Calculations on a Cl atom (in Cl5Si2; bonded to Si; one of 5 alike) of the adsorbed product of the step O-H* + Si2Cl6 → O-Si(SiCl3)Cl2* + HCl (SiCl3 = trichlorosilyl) on silanol-terminated α-quartz SiO2(0001) slab (geminal SiOH: 9.7 nm⁻²) (coverage 0.70 per nm²) with r2SCAN+rVV10 (remark: the product may have lower forms) yield a d(Cl–Si) of 2.03 angstrom and a height along the surface normal, measured from the adsorbate-free slab's topmost heavy atom of 5.0 angstrom.
Calculations on a Cl atom (in ClH2Si; bonded to Si; accepting 2 H bonds from O) of reacted SiH2Cl2 (split into ClH2Si (on O) and Cl (with no bond to the surface)) on AlN(0001), with OH on three in four of the top Al atoms and H2O on the rest (coverage 1.00 per nm²) with r2SCAN+rVV10 (remark: the slab has an unscreened polarization field; the surface is metastable, as it has a lower form; other products may be lower) yield a d(Cl–Si) of 2.12 angstrom, a shortest H-bond length H···A (accepted from O) of 2.28 angstrom and a height along the surface normal, measured from the adsorbate-free slab's topmost heavy atom of 2.4 angstrom.